Simulation summary

Task: estimate the r2SCAN meta-GGA result for Sr2Ag2Sn3 (Cmcm).
Answer: field gradient Vzz (Ag) -2.71 ×10²¹ V/m² and field gradient's asymmetry (Ag) 0.37

Task: estimate the r2SCAN meta-GGA result for Ra5Al5Pb (P-6m2).
Answer: field gradient Vzz (Pb) -5.07 ×10²¹ V/m² and field gradient's asymmetry (Pb) 0.00